1. Y4In2O [I4/mmm]: r²SCAN Y 4d PDOS per atom integrated over occupied states 1.8, mean energy of the filled yttrium 4d states measured from the Fermi level -2.18 eV, In 5s PDOS per atom integrated over occupied states 1.2, mean energy of the filled indium 5s states measured from the Fermi level -5.71 eV, In 5p PDOS per atom integrated over occupied states 2.7, mean energy of the filled indium 5p states measured from the Fermi level -1.53 eV